Computed values

Q: What does DFT-PBEsol give for MgCdSn2O6 (R3)?
A: The mean electron mass is 0.20 electron masses.

Q: What does rev-vdW-DF2 give for Mo2SeS3 (P3m1) (remark: doubtful)?
A: The mean electron mass is 0.60 electron masses.